Computed values

Within DFT (r2SCAN), Sn3SiO8 (space group C222) is found to have a bulk modulus of 182 GPa.
Within MACE-MPA-0 (machine-learned potential), CaNi2AlSi (space group I-4m2) is found to have a bulk modulus of 81 GPa.
Rb2LaBiTe4 (space group P2/m) (at 1 GPa) was studied in DFT-PBEsol, where its bulk modulus equals 32 GPa.
Ti6NiAl (space group Pm-3) was studied in PET-OMat-S (machine-learned potential), where its bulk modulus equals 113 GPa.
Within DFT-PBEsol, KLaSn2O6 (space group P4/mmm) is found to have a bulk modulus of 157 GPa.
Within DFT (r2SCAN), WZ indium(III) phosphide is found to have a bulk modulus of 68 GPa. In experiments on InP (zincblende, F-43m), the bulk modulus is 71.1 GPa (ultrasonic).
Ru4Co2MnNi (space group Amm2) was studied in PET-OMat-S (machine-learned potential), where its bulk modulus equals 220 GPa.
CaCu2In (space group R-3m) was studied in DFT-PBEsol, where its bulk modulus equals 50 GPa.
Within DFT-PBEsol, InHBr2 (space group I4/mcm) is found to have a bulk modulus of 17 GPa.
Ta2W5 (space group R-3m) was studied in PET-MAD-S 1.6 (machine-learned potential), where its bulk modulus equals 205 GPa.
Zr6Zn7 (space group R-3m) was studied in MACE-MPA-0 (machine-learned potential), where its bulk modulus equals 92 GPa.
TaCuAl (space group Imma) was studied in EAM (force field) (remark: doubtful: it relaxed to a cell whose proportions differ from the given one's by over 8%), where its bulk modulus equals 122 GPa.